| crystal | space group | system | method | largest displacement magnitude among host-lattice atoms [Å] |
|---|---|---|---|---|
| rhombohedral RhF3 (rhodium(III) fluoride) | No. 167 | O_i× center, 32-site supercell | PBEsol | 1.115 |
| Si3C5 | P-43m | neutral C vacancy (next to 1 C), 32-atom cell | PBEsol | 0.437 |
| trigonal TiSn2S4Se2 | No. 156 | Ti_i× center, 36-site supercell | r²SCAN+D3(BJ) | 0.173 |
| 3C-carborundum | - | He_i× center, 54-site supercell | r²SCAN | 0.052 |
| lacunar spinel GaTa4Se8 | - | Ta_i× center, 26-site supercell | PBEsol | 0.391 |
| Ti6SeS5 | P-6m2 | neutral N interstitial, 36-atom cell | PBEsol | 0.512 |
| chalcopyrite copper thiogallate | No. 122 | Cu_i× center, 32-site supercell | PBEsol | 0.201 |
| trigonal Zn2SSe | No. 156 | Zn_i× center, 36-site supercell | PBEsol | 0.133 |
| orthorhombic MgGeCS | No. 25 | V_Ge× center, 32-site supercell | r²SCAN | 0.330 |
| tetragonal In3P2As | No. 119 | O_i× center, 30-site supercell | PBE | 0.602 |
| trigonal TaWS2Se2 | No. 156 | F_i× center, 24-site supercell | PBE+D3(BJ) | 0.122 |
| tetragonal Ca2SnPCl3 | No. 123 | Cu_i× center, 28-site supercell | PBE | 0.381 |